First-principles data

1. interstitial H in a non-crystalline In-Ga-Zn mixed oxide (In:Ga:Zn = 1:1:2 by moles of metal), E$_{F}$ at CBM, ½H$_{2}$ as reference state, 162-atom structure no. 8: DD-PBE0 (remark: a learned potential made the glass; not checked against measurements; includes a lasting rearrangement of the glass) formation energy at the most stable site (charge -1, as a hydroxyl beside two trapped electrons) -0.58 eV
2. clean TiN(100), C atom (bonded to 3 H and S) of intact adsorbed MeSH, θ = 0.86 nm⁻²: RPBE ΔSCF on r2SCAN+rVV10 geometries (remark: its lab check passed, but had no case like this) core-level C 1s binding energy (from the Fermi level, calibrated to one measured line) 286.28 eV
3. bare Mo(110), ordered monolayer of the thiol C8H18S (R-SH → RS* + ½ H2, R = octyl): BEEF-vdW on rev-vdW-DF2 geometries (remark: not checked against measurements; a small difference, which magnifies errors) reaction energy per added molecule (on going from 3.58 to 4.09 per nm², negative if favourable) -2.2 eV, reaction energy per added molecule (on going from 4.09 to 4.77 per nm², negative if favourable) -2.3 eV
4. low-density amorphous InGaZnO$_{4}$ (5.53 g/cm³), O atom (bonded to 1 In, 1 Ga and 2 Zn at 1.87 to 2.14 Å), non-defective cell, melt-quench realization 8: r²SCAN (remark: such values missed their lab check; a learned potential made the glass) quadrupole coupling C_Q of ¹⁷O 3.17 MHz, field-gradient asymmetry η 0.28
5. gaseous Pt(CO)2(NH3), name: amminedicarbonylplatinum: CCSD(T)//ωB97X-D3(BJ) (remark: not checked against measurements) vertical ionization energy 8.41 eV, adiabatic ionization energy 7.42 eV, adiabatic electron affinity (the anion is in loosely held pieces) 0.69 eV, anion vertical detachment energy (the anion is in loosely held pieces) 1.11 eV
6. amorphous Al2O3 with 7.2 OH per nm², C atom (in C6H19AlN3; bonded to 3 H and N; C-N 1.48 Å; one of 2 alike) of reacted Al(NMe2)3 (turned into C6H19AlN3 (with H from the slab, on Al and O)), coverage 0.90 per nm²: HSE06 ΔSCF on r2SCAN+rVV10 geometries (remark: its lab check passed, but had no case like this; one small patch, and a learned potential made the glass; the surface is metastable, as it has a lower form; other products may be lower) core-level C 1s binding energy (from the vacuum level of the adsorbate-free surface, calibrated to one measured line) 291.93 eV
7. the gas-phase reaction P(SiMe3)Cl2 → PCl2 + SiMe3: PBE0-D3(BJ) bond dissociation enthalpy at 298 K 272.5 kJ/mol, reaction entropy at 298 K and 1 bar 177 J/(mol K)
8. Cu$_{2}$O(100) model of the Cu native oxide, with 5.6 bridging OH sites per nm², dicarbonyl(cyclopentadienyl)(ethyl)ruthenium adsorbed, slab cell with a surface area of 1.43 nm²: optB88-vdW//r2SCAN+rVV10 (remark: not checked against measurements) molecular adsorption energy (negative if bound) -0.86 eV
9. amorphous Ga$_{2}$O$_{3}$ containing an H_i defect, number of atoms: 180, sample index: 8: r2SCAN + transition-state theory (remark: a learned potential made the glass; the activation energy is too high, to judge by measurements) activation energy of the defect's diffusivity (charge +1, 100 to 400 °C) 1.29 eV, log10 of the diffusivity's Arrhenius prefactor in cm²/s (charge +1, 100 to 400 °C) -1.8
10. Cr adatom defect in free-standing monolayer MoTe$_{2}$ (2H phase): r2SCAN+rVV10 (remark: the same atoms are lower as another defect; such values missed their lab check) transition level above valence band (+1/0) 0.61 eV, transition level below conduction band (+1/0) 0.57 eV, transition level relative to the vacuum level (+1/0) -4.47 eV
11. periclase (MgO), vacant Mg site paired with the H interstitial, charge -1, atom: O with 5 Mg at 1.99 to 2.05 Å, 2.2 Å from the defect: r²SCAN Bader charge of O (ground state) -1.64 e, change in the Bader charge of O (from the perfect crystal) 0.03 e
12. reaction iPr-amd* → CH3CH(CH3)NC(CH3)NC(CH3)CH3* + H* on Co/Si-terminated CoSi(100), iPr-amd: N,N'-diisopropylacetamidinate: harmonic transition-state theory on RPBE//rev-vdW-DF2 log10 of the forward rate constant in s⁻¹ (200 °C) 2.2, log10 of the forward rate constant in s⁻¹ (300 °C) 4.0, log10 of the forward rate constant in s⁻¹ (400 °C) 5.2, log10 of the backward rate constant in s⁻¹ (300 °C, per site at unit coverages) 8.9
13. the gas-phase ligand exchange TaI5 + SiH2Cl2 → TaClI4 + SiH2ClI: PW6B95-D3(BJ)//ωB97X-D3(BJ) (remark: not checked against measurements) reaction enthalpy at 298 K 4.9 kJ/mol
14. the reaction CH3NH2* → CH2NH2* + H* on Al-terminated θ-CuAl2(001): optB88-vdW//rev-vdW-DF2 (remark: not checked against measurements) reaction energy (each species adsorbed separately) 0.20 eV
15. Ta_4 on fully CH$_{3}$-terminated Si(111) (one CH$_{3}$ on each top Si atom), lowest-energy isomer identified, without surface reaction: GGA-PBEsol (remark: the same calculation in r2SCAN+rVV10 missed its lab check; may include a change of the surface itself; rests on an intact structure that is metastable against reacting with the surface) binding energy per atom against isolated adatoms (positive if bound) 4.71 eV, energy to detach one atom as an isolated adatom 5.76 eV
16. wurtzite GaN co-doped with Mg (4.17% of cation sites) and Zr (4.17% of cation sites), cell and ions relaxed to zero stress, single Ga$_{44}$Mg$_{2}$Zr$_{2}$N$_{48}$ SQS cell: HSE (remark: not checked against measurements) lattice constant a 3.210 Å, lattice constant c 5.192 Å
17. amorphous In-Zn oxide (In:Zn = 1:3), O atom (bonded to 1 In and 3 Zn; 3.07 Å from the defect) at interstitial H (charge -1; as H on metal; nearest metals Zn at 1.6 Å, Zn at 1.8 Å, Zn at 1.8 Å, Zn at 2.5 Å and Zn at 3.3 Å): HSE06 on r2SCAN geometries (remark: such values missed their lab check; a learned potential made the glass; usually not the lowest form at this charge) quadrupole coupling C_Q of ¹⁷O 2.69 MHz
18. first transition state in the aqueous cleavage of the Si-C bond of Si(OH)F2-CH3 (a cluster model of a low-k organosilicate) by HF2⁻, 3 further explicit waters, etchant at 1 mol/L, associative path; at this point: Si-F forms: B3LYP-D4/C-PCM Si-C distance (bond to the leaving group) 1.850 Å, magnitude of the imaginary frequency 129 cm-1, Si-F distance (forming bond) 2.174 Å, angle between the forming bond and the bond to the leaving group 83 degrees
19. a-SiO$_{2}$ with a low mass density, one H2O molecule, transition state with closest guest–host pair H···O at 2.51 Å, in one cell's bottleneck centred 3.04 Å from the nearest atom of the glass without the guest: r2SCAN+rVV10 (remark: the glass is a bond-switching model; one of the path's saddles is unconfirmed, so the barrier may be too low; a lower path may be missing) Bader charge of the molecule -0.01 e, longest bond length in the molecule 0.966 Å, largest displacement of an atom of the glass 0.13 Å, strain energy of the glass 0.02 eV
20. MeSO3H adsorbed on bare Co(0001), non-dissociative adsorption, θ = 1.19 nm⁻²: vdW-DF2 (remark: the same calculation in r2SCAN+rVV10 missed its lab check; at best metastable, as a reacted form is lower in r2SCAN+rVV10) adsorption energy (negative if bound) -0.49 eV
21. AlN(10-10), with one OH on each top Al and one H on each top N, after replacing 1.1 OH per nm² by Cl, A = 0.93 nm² per surface cell: r2SCAN+rVV10 (remark: the starting surface has a lower form) shift of the vacuum level from the unmodified surface (against the potential deep in the slab) 0.34 eV
22. wurtzite GaN co-doped with Ca (25% of cation sites) and Hf (25% of cation sites), cell and ions relaxed to zero stress, single Ga$_{24}$Ca$_{12}$Hf$_{12}$N$_{48}$ SQS cell: GGA-PBEsol (remark: the same calculation in r2SCAN+rVV10 missed its lab check) optical permittivity perpendicular to c 6.30, optical permittivity along c 6.50
23. reaction Ru(C2H5)Cp(CO)2* → Ru(C2H5)Cp(CO)* + CO* on Ru(0001): r2SCAN+rVV10//rev-vdW-DF2 (remark: this method puts whole depositions too far uphill) reaction energy (each species adsorbed separately) -0.67 eV
24. pre-reaction complex of the gas-phase ligand exchange AlCl3 + Al(C2H5)3 → Al(C2H5)Cl2 + Al(C2H5)2Cl, in the singlet electronic state: ωB97X-D3(BJ) Al-Cl distance (bond that the reaction forms) 2.52 Å, Al-Cl Mayer bond order (bond that the reaction forms) 0.35
25. Ru$_{5}$Si$_{3}$ in Pbam: rev-vdW-DF2 (remark: not checked against measurements) harmonic free energy of formation at 200 °C -0.415 eV/atom, harmonic free energy of formation at 300 °C -0.418 eV/atom, harmonic free energy of formation at 400 °C -0.421 eV/atom
26. H$_{2}$O surface species on an WSi$_{2}$(112) slab (tetragonal, Si-terminated): detailed balance with unit sticking on rev-vdW-DF2 (remark: this method missed its lab check on binding energies) log10 of the desorption rate constant in s⁻¹ (200 °C) 11.1, log10 of the desorption rate constant in s⁻¹ (300 °C) 11.7, log10 of the desorption rate constant in s⁻¹ (400 °C) 12.1
27. amorphous indium gallium zinc oxide with an atomic ratio of In:Ga:Zn = 4:2:3, O atom (bonded to 2 In and 1 Ga at 1.81 to 2.24 Å), non-defective cell, melt-quench realization 4: HSE06 on r2SCAN geometries (remark: such values missed their lab check; a learned potential made the glass) quadrupole coupling C_Q of ¹⁷O 4.87 MHz
28. intralayer Se interstitial in freestanding monolayer 2H-WSe$_{2}$ under 2% biaxial compressive strain: rev-vdW-DF2 (remark: the same atoms are lower as another defect; not checked against measurements) formation energy when neutral (from solid Se) 6.90 eV, formation energy when neutral (W-rich) 7.62 eV, formation energy when neutral (Se-rich) 6.90 eV
29. clean (111) surface of rhodium, surface Rh atom (bonded to 9 Rh, and to Br of the adsorbate; level with the adsorbate-free surface's top heavy atom; one of 8 alike) beside reacted SiBr4 (split into BrSi (on Rh) and 3 × Br (on Rh)), θ = 1.01 nm⁻²: RPBE ΔSCF on r2SCAN+rVV10 geometries (remark: its lab check passed, but had no case like this; other products may be lower) core-level Rh 3d5/2 binding energy (from the Fermi level, calibrated to one measured line) 306.89 eV, core-level Rh 3d5/2 binding-energy shift (relative to the substrate's own line) -0.33 eV
30. O$_{3}$SrTi in Pm$\bar{3}$m, cubic perovskite structure, in tension along [110], other stresses relaxed: r²SCAN (remark: in r2SCAN the structure is unstable, or nearly so, even before it's strained; run without spin, though a magnetic state lies lower at the highest stress) volume change (at 15% tensile strain) 9.6 %, volume change (at 17.5% tensile strain) 11.5 %, volume change (at 20% tensile strain) 13.5 %, volume change (at 22.5% tensile strain) 15.6 %, volume change (at 25% tensile strain) 17.8 %, volume change (at 27.5% tensile strain) 20.1 %
31. aqueous cleavage of the Si-Ge bond of Si(OSiH3)(GeH3)2-GeH3 (a cluster model of SiGe under its native oxide) by water, direct mechanism in pure water, no adduct, 3 extra explicit H2O: ωB97M-V/C-PCM//B3LYP-D4 (remark: this method missed its lab check; the change with temperature is unreliable; ωB97M-V's barriers for Ge and SiGe are far above those from measured etch rates) log10 of the Eyring rate per bond in s⁻¹ (80 °C, in pure water) -2.8, log10 of the Eyring rate per bond in s⁻¹ (160 °C, in pure water) -1.4
32. SiHI$_{3}$_ad → SiI$_{3}$_ad + H_ad on δ-Ni$_{2}$Si (100) (Ni-terminated, axes b < a < c): r2SCAN+rVV10//rev-vdW-DF2 (remark: not checked against measurements) reaction energy (each species adsorbed separately) -0.73 eV